First-principles data

In the lab, PbS (Fm-3m) shows an ionisation energy of 5 eV (photoemission threshold).
Q: What does r2SCAN give for the (110) surface of galena (PbS) (d_slab = 4.2 Å)?
A: The VBM depth below vacuum is 5.04 eV.

Q: What does PBEsol give for a neutral Cl-site vacancy (V_Cl) in a sheet of Cu2WP2Cl2 (28-atom simulation cell) (remark: doubtful)?
A: The CBM depth below vacuum is 4.62 eV.

Task: estimate the LDA result for the (010) surface of WP2 [Cmc21] (22.2 Å film).
Answer: WF 5.12 eV

Q: What does PBE give for GaAlSb2 [P-4m2]?
A: The volume is 30.0 A^3/atom.

Task: estimate the PBE result for ordered GeS0.2Te0.8(010) surface [No. 8] (d_slab = 4.1 Å).
Answer: CBM depth below vacuum 3.95 eV

Q: What does PBE give for monoclinic ZnWO4(010) surface (d_slab = 11.6 Å)?
A: The mean distance to the closest neighbouring atom is 1.877 Å, the height difference between the highest and lowest nuclei in the film is 10.22 Å and the minimum interatomic distance is 1.801 Å.

Q: What does SevenNet-l3i5 (machine-learned potential) give for SnGeSb2Te5 [Cm]?
A: The volume is 33.7 A^3/atom.

Q: What does LDA give for a two-dimensional structure of CdNi2Br6 [No. 12] (1L)?
A: The largest local spin magnetic moment μ_spin is 1.333 μ_B.

Task: estimate the PBE0@PBE result for substitutional C on the N site (C_N) (site 1 of 8) in ordered Ge1.5Si1.5N4 [No. 6] (1 in every 16 substituted).
Answer: calculated E_gap (HOMO-LUMO) 2.561 eV, M_tot per cell 1 μ_B and largest local spin magnetic moment μ_spin 0.234 μ_B

Q: What does PBE give for InCu3O2(100) surface [No. 3] (d_slab = 4.6 Å)?
A: The VBM depth below vacuum is 4.36 eV.

Task: estimate the PBE result for GeSiN2O [No. 8].
Answer: volume 13.2 A^3/atom

Q: What does PBEsol give for NbSi2C3 [No. 156]?
A: The formation energy is 0.02 eV atom⁻¹.

Q: What does PBE give for a (110) slab of W (ca. 11 Å thick, outermost tungsten exchanged for niobium)?
A: The calculated band gap E_g is 0.00 eV.

Q: What does HSE06@PBE give for a (11-20) slab of GaAl2Sb3 (t_film ≈ 9 Å, surface ∥ parent {110}_cubic, outermost Sb → As)?
A: The calculated band gap E_g is 1.36 eV.

Experimentally, Ag (Fm-3m) has a mean surface energy of 1.14 J/m² (crystal-vapour).
Q: What does SCC-DFTB (tight binding) give for Ag(111) surface (d_slab = 21.5 Å)?
A: The surface energy γ is 1.05 J/m2.

Q: What does GFN1-xTB (tight binding) give for ordered Ge0.875Si0.125 [No. 146]?
A: The density of states N(E) averaged over approximately E_F ± 0.4 eV is 0.195 states/eV per atom.

Task: estimate the r2SCAN+SOC result for a neutral Ta vacancy (next to 1 C and 5 N) in Ta3Nb3C2N4 [Cm] (36-atom cell).
Answer: density of states N(E) averaged over approximately E_F ± 0.4 eV 0.311 states/eV per atom

Task: estimate the revPBE+D3(BJ) result for KAg2AsO4(100) surface [No. 121] (d_slab = 14.7 Å).
Answer: calculated band gap E_g 0.66 eV

Task: estimate the PBE result for CaSc2CO2 [No. 139].
Answer: volume 15.2 A^3/atom

Q: What does revTPSS give for a neutral Ti-site vacancy (V_Ti) in CsCl-type TiRu (32-atom simulation cell)?
A: The density of states N(E) averaged over approximately E_F ± 0.4 eV is 0.376 states/eV per atom.

Task: estimate the PBEsol result for Zr2CSn MAX phase(11-20) surface (d_slab = 8.4 Å).
Answer: surface energy γ 2.11 J/m2

Task: estimate the HSE06@PBE result for BiPO4(001) surface [No. 63] (d_slab = 7.2 Å).
Answer: VBM depth below vacuum 8.17 eV

Q: What does HSE06 give for SnGeSb2TeSe4 [No. 8] (remark: doubtful: it includes the strain energy of another functional's geometry)?
A: The mixing energy relative to SnGeSb2Te5 and SnGeSb2Se5 in the Cm structure is 5.523 meV atom⁻¹.

Q: What does TPSS give for ordered Cs0.5Rb0.5O(100) surface [No. 44] (d_slab = 10.5 Å)?
A: The CBM depth below vacuum is 0.89 eV.